Formula, System, Method, Remark, Energy of the heaped or upright form less the flat-lying form [eV]
TiC(100)-supported Ti_6 cluster (bare support), unreacted with the surface, r2SCAN+rVV10, "this method missed its lab check; a larger cell may hold a lower, longer shape; rests on an intact structure that is metastable against reacting with the surface", 0.35
a 3-atom Ir cluster on Ta(110), unreacted with the surface, DFT-PBEsol, the same calculation in r2SCAN+rVV10 missed its lab check, 3.78
2-atom molybdenum cluster supported on monolayer SnS₂ in the 1T phase, unreacted with the surface, HSE06+D3(BJ)//r2SCAN+rVV10, the same calculation in r2SCAN+rVV10 missed its lab check; rests on an intact structure that is metastable against reacting with the surface; the flat form isn't level, 0.45
monolayer MoS₂ with an adsorbed Sn_5 cluster, unreacted with the surface, DFT-PBEsol, the same calculation in r2SCAN+rVV10 missed its lab check, -0.68
2-atom Pt cluster on TiN(111) terminated by a complete NH layer at the positions of the next N layer, unreacted with the surface, DFT-PBEsol, the same calculation in r2SCAN+rVV10 missed its lab check; rests on an intact structure that is metastable against reacting with the surface; an idealized termination, -0.71
Cu_2 on the (101) surface of α-cristobalite SiO₂ bearing 4.9 F atoms per nm², unreacted with the surface, HSE06+D3(BJ)//r2SCAN+rVV10, the same calculation in r2SCAN+rVV10 missed its lab check, -0.04
a 2-atom Ag cluster on bare α-Al2O3(0001), unreacted with the surface, HSE06+D3(BJ)//r2SCAN+rVV10, the same calculation in r2SCAN+rVV10 missed its lab check; the flat form isn't level, 0.86
monolayer WS₂ with an adsorbed Ir_4 cluster, unreacted with the surface, DFT-PBEsol, the same calculation in r2SCAN+rVV10 missed its lab check, -1.13
Sb_3 cluster on bare TaN(100) with a distorted cubic structure of the substrate, unreacted with the surface, r2SCAN+rVV10, "this method missed its lab check; the slab's magnetism may be an artefact; a soft, vacancy-free slab, unlike the real crystal", 1.58
a 4-atom Pt cluster on Ru(0001), unreacted with the surface, RPBE, "the same calculation in r2SCAN+rVV10 missed its lab check; a larger cell may hold a lower, longer shape", 0.92
3-atom Ir nucleus on Ir(111) (homoepitaxy), unreacted with the surface, RPBE, the same calculation in r2SCAN+rVV10 missed its lab check, 1.14
a 5-atom Ni cluster on bare monoclinic HfO2(-111), unreacted with the surface, rev-vdW-DF2, the same calculation in r2SCAN+rVV10 missed its lab check, -0.68
"a 6-atom Au cluster on Si(111), with one CH3 on each top Si atom", unreacted with the surface, DFT-PBEsol, the same calculation in r2SCAN+rVV10 missed its lab check, -0.22
GaAs(110)-supported Cu_6 cluster (bare support), unreacted with the surface, rev-vdW-DF2, "the same calculation in r2SCAN+rVV10 missed its lab check; an atom lies within the surface; a larger cell may hold a lower, longer shape; rests on an intact structure that is metastable against reacting with the surface; the flat form isn't level", -0.32
Au2/Ag(111), unreacted with the surface, r2SCAN+rVV10, this method missed its lab check, 1.38
AlN(101̄0)-supported Bi_3 cluster (bare support), unreacted with the surface, rev-vdW-DF2, the same calculation in r2SCAN+rVV10 missed its lab check, 1.32
a 5-atom W cluster on bare α-MoO3(010), unreacted with the surface, DFT-PBEsol, the same calculation in r2SCAN+rVV10 missed its lab check; may include a change of the surface itself; an atom lies within the surface; a much lower form may have been missed; rests on an intact structure that is metastable against reacting with the surface, -2.04
6-atom titanium cluster supported on monolayer HfS₂ in the 1T phase, unreacted with the surface, rev-vdW-DF2, the same calculation in r2SCAN+rVV10 missed its lab check; its magnetic state differs between methods, -0.12
TaC(100)-supported Mo_4 cluster (bare support), unreacted with the surface, r2SCAN+rVV10, this method missed its lab check, 2.97
monolayer WSe₂ with an adsorbed Au_2 cluster, unreacted with the surface, DFT-PBEsol, the same calculation in r2SCAN+rVV10 missed its lab check, -0.31
Ag_3 on clean W-terminated WC(0001), unreacted with the surface, RPBE, the same calculation in r2SCAN+rVV10 missed its lab check, 0.58
supported Al_5 cluster on bare β-phase Si₃N₄(0001), unreacted with the surface, DFT-PBEsol, "the same calculation in r2SCAN+rVV10 missed its lab check; the surface is metastable, as it has a lower form", 0.63
Co_2 on graphene, unreacted with the surface, rev-vdW-DF2, the same calculation in r2SCAN+rVV10 missed its lab check, -0.60
Ag6/Ti(0001), unreacted with the surface, r2SCAN+rVV10, "this method missed its lab check; a larger cell may hold a lower, longer shape; the slab's magnetism may be an artefact", 1.00
Sb3/W(110), unreacted with the surface, r2SCAN+rVV10, this method missed its lab check, 3.22
Cu4/Co(0001), unreacted with the surface, r2SCAN+rVV10, this method missed its lab check, 0.80
a 3-atom Ir cluster on bare ZrN(100), unreacted with the surface, RPBE, the same calculation in r2SCAN+rVV10 missed its lab check; the program warned about an electronic state, -0.58
monolayer MoTe₂ with an adsorbed Ir_4 cluster, unreacted with the surface, DFT-PBEsol, the same calculation in r2SCAN+rVV10 missed its lab check; rests on an intact structure that is metastable against reacting with the surface; the flat form isn't level, -1.18
5-atom Cu nucleus on Cu(100) (homoepitaxy), unreacted with the surface, DFT-PBEsol, "the same calculation in r2SCAN+rVV10 missed its lab check; a larger cell may hold a lower, longer shape", 0.54
Cu_6 adsorbed on 4H-SiC(0001) precovered with 1 ML of H (one atop each topmost Si), unreacted with the surface, rev-vdW-DF2, the same calculation in r2SCAN+rVV10 missed its lab check; rests on an intact structure that is metastable against reacting with the surface, -0.62
adsorbed Rh4 cluster on otherwise adsorbate-free wurtzite ZnO(101̄0), unreacted with the surface, HSE06+D3(BJ)//r2SCAN+rVV10, the same calculation in r2SCAN+rVV10 missed its lab check; its magnetic state differs between methods; the flat form isn't level, -0.28
monolayer MoSe₂ with an adsorbed Co_2 cluster, unreacted with the surface, HSE06+D3(BJ)//r2SCAN+rVV10, the same calculation in r2SCAN+rVV10 missed its lab check; an atom lies within the surface; rests on an intact structure that is metastable against reacting with the surface; the flat form isn't level, -0.18